Calculations on Ru: the Ru(0001) surface with 2 C and 2 O added, structure 4fc74c with r2SCAN yield an E − E_initial of -0.72 eV. With r2SCAN+rVV10, we obtain for CsZr₃TiN₅ (0001) (space group R3m) (same facet, different termination) a surface energy of 1.38 J/m2. Calculations on gallium-doped SnS with a dopant concentration of 10^17.9 cm⁻³, annealed at 275 °C after growth at 295 °C, an anion share of 1 and a hydrogen partial pressure of 10^−2.5 bar with VASP (PBEsol) (remark: hydrogen from H2 or its compound with the anion, whichever gives it the lower chemical potential) yield a log₁₀(p/cm⁻³) of 18.93, a log10 of the compensating charge density in cm⁻³ of 16.08 and a thermodynamic supersaturation of 0.458 eV. With PBE, we obtain for CeRh (110) (space group Pm-3m) a surface energy of 0.84 J/m2. Calculations on NaBa₃TaO₆ (space group R-3c) with r2SCAN yield a net magnetic moment μ of 0.00 Bohr magnetons per atom. Calculations on Zr₂Bi₂P (space group P-3m1) with PBE yield a heat of formation of -0.75 eV/atom. With r2SCAN, we obtain for TaGeSb (space group P4/nmm) a net magnetic moment μ of 0.00 Bohr magnetons per atom. With RPBE, we obtain for the (001) surface of NdRh2Ge2 (space group I4/mmm) a RPBE adsorption energy of C of 3.47 eV. With r2SCAN, we obtain for the (011) surface of PtBeSi (space group Pnma) an E_vac − EF of 4.87 eV. Calculations on the Ca defect in Al₃Ga₂₅In₈N₃₆ (layer thickness 10 nm) with HSE06 multiphonon and radiative capture coefficients in Shockley-Read-Hall statistics yield a log10 of the Shockley–Read–Hall lifetime of -4.10 s. With r2SCAN+rVV10, we obtain for Pd₄InSb₃ (space group Imm2) a calculated energy band gap of 0.00 eV. Calculations on Li₂ZnH₄ (space group Fd-3m) with r2SCAN yield a net magnetic moment μ of 0.00 Bohr magnetons per atom.